{"formula": "Fe₆Pt₂PdNi", "sg": "P4mm", "case": "point defect Ru_Fe (site 1 of 6), 8.33% Ru doping", "xc": "PBEsol", "remark": "doubtful", "density of states within about 0.4 eV of the Fermi energy [states/eV per atom]": 0.972, "degree of spin polarisation around E_F [%]": -18.11, "total spin moment per cell [μ_B]": 25.45, "maximum local spin moment [μ_B]": 2.854}
{"formula": "MoAs2", "sg": "C2/m", "xc": "HSE06", "density of states within about 0.4 eV of the Fermi energy [states/eV per atom]": 0.214}
{"formula": "Zr₃Ti₂NbN₆", "sg": "P3m1", "case": "vanadium incorporated on the niobium sublattice, 1 out of 4", "xc": "HSE06", "density of states within about 0.4 eV of the Fermi energy [states/eV per atom]": 0.290, "degree of spin polarisation around E_F [%]": -2.32, "total spin moment per cell [μ_B]": 1.099, "maximum local spin moment [μ_B]": 1.940}
{"formula": "Zr3B4", "sg": "Immm", "case": "neutral C interstitial, 35-atom cell", "xc": "PBEsol", "density of states within about 0.4 eV of the Fermi energy [states/eV per atom]": 0.343}
{"formula": "TaPd", "sg": "P4/nmm", "case": "Ca substituting for Ta, 1 in 16", "xc": "r2SCAN", "density of states within about 0.4 eV of the Fermi energy [states/eV per atom]": 0.458}
{"formula": "ZrSnPt₃Se₁₀", "sg": "P3m1", "case": "point defect Br_Se (site 7 of 10), 1 out of 30", "xc": "r2SCAN+D3(BJ)", "density of states within about 0.4 eV of the Fermi energy [states/eV per atom]": 0.232}
{"formula": "Ba5In2Sn", "sg": "Fmmm", "case": "neutral In-on-Sn antisite, 32-atom cell", "xc": "PBEsol", "density of states within about 0.4 eV of the Fermi energy [states/eV per atom]": 1.095}
{"formula": "Ta₂WMoS₈", "sg": "P6̄m2", "case": "point defect Nb_W, 1 out of 4", "xc": "HSE06+D3(BJ)", "density of states within about 0.4 eV of the Fermi energy [states/eV per atom]": 0.301}
{"formula": "Ba₃ZrRu₂O₉", "sg": "P6₃/mmc", "case": "neutral point defect Vac_Ba (site 1 of 2), 30-atom simulation cell", "xc": "r2SCAN-L", "density of states within about 0.4 eV of the Fermi energy [states/eV per atom]": 0.491}
{"formula": "Fe₂₅Ir₂", "sg": "Immm", "case": "near pair", "xc": "HSE06", "density of states within about 0.4 eV of the Fermi energy [states/eV per atom]": 0.486, "degree of spin polarisation around E_F [%]": -53.44, "maximum local spin moment [μ_B]": 3.035}
{"formula": "Ti₈C₂N", "sg": "C2/m", "xc": "OFR2", "density of states within about 0.4 eV of the Fermi energy [states/eV per atom]": 0.861}
{"formula": "Ag₂Ti₂HfS₆", "sg": "P3̄1m", "xc": "LDA", "density of states within about 0.4 eV of the Fermi energy [states/eV per atom]": 0.569}
{"formula": "Nb₄Ru₅Zn", "sg": "P4/mmm", "case": "neutral point defect Nb_Ru (next to 8 Nb and 6 Ru), 40-atom simulation cell", "xc": "r2SCAN", "density of states within about 0.4 eV of the Fermi energy [states/eV per atom]": 0.793}
{"formula": "Mn₂CoO₆", "case": "neutral point defect Co_Mn in a sheet, 27-atom simulation cell", "xc": "PBEsol", "remark": "not the ground state; doubtful: the moment doesn't fit the electron count, so bands are partly filled on this k-mesh", "density of states within about 0.4 eV of the Fermi energy [states/eV per atom]": 0.636, "degree of spin polarisation around E_F [%]": -1.22, "total spin moment per cell [μ_B]": 15.97, "maximum local spin moment [μ_B]": 2.510}
{"formula": "Ti7VSi8", "sg": "Pmmm", "case": "As substituting for Si (next to 4 Si, 7 Ti and 1 V), 1 in 16", "xc": "r2SCAN", "density of states within about 0.4 eV of the Fermi energy [states/eV per atom]": 0.597}
{"formula": "Mg₂Pd₃Si", "sg": "R3̄m", "xc": "r2SCAN+SOC", "density of states within about 0.4 eV of the Fermi energy [states/eV per atom]": 0.241}
{"formula": "Fe₄PtPd", "sg": "F4̄3m", "case": "point defect Mn_Fe, 1 out of 16", "xc": "r2SCAN", "density of states within about 0.4 eV of the Fermi energy [states/eV per atom]": 0.493, "degree of spin polarisation around E_F [%]": -47.07, "total spin moment per cell [μ_B]": 48.69, "maximum local spin moment [μ_B]": 3.599}
{"formula": "Zr4N3", "sg": "P-1", "case": "Ti substituting for Zr (5-fold site), 1 in 16", "xc": "HISS", "density of states within about 0.4 eV of the Fermi energy [states/eV per atom]": 0.308}
{"formula": "ThCr2Si2-type BaRu₂As₂", "case": "point defect Cr_Ru, 10% Cr doping", "xc": "PBEsol", "density of states within about 0.4 eV of the Fermi energy [states/eV per atom]": 0.486, "degree of spin polarisation around E_F [%]": -11.73, "total spin moment per cell [μ_B]": 2.564, "maximum local spin moment [μ_B]": 2.328}
{"formula": "Sc₆BSe₅", "sg": "C2/m", "case": "point defect P_Se (site 3 of 3), 1 out of 15", "xc": "PBEsol", "density of states within about 0.4 eV of the Fermi energy [states/eV per atom]": 0.388}
{"formula": "Ga₃Al₃N₄As₂", "sg": "P3m1", "xc": "HSEsol", "density of states within about 0.4 eV of the Fermi energy [states/eV per atom]": 0.075}
{"formula": "Nb₈C₃N₅", "sg": "Amm2", "case": "point defect B_C (site 2 of 3), 1 out of 6", "xc": "BEEF-vdW", "density of states within about 0.4 eV of the Fermi energy [states/eV per atom]": 0.494}
{"formula": "Sr₂Rh₄CuSb₃", "sg": "C222", "case": "point defect Au_Rh (site 1 of 3), 1 out of 12", "xc": "HSE06", "density of states within about 0.4 eV of the Fermi energy [states/eV per atom]": 0.469}
{"formula": "In₂Ga₂N₃As", "sg": "Cm", "case": "neutral point defect Fᵢ, 32-atom simulation cell", "xc": "r2SCAN+SOC", "density of states within about 0.4 eV of the Fermi energy [states/eV per atom]": 0.066}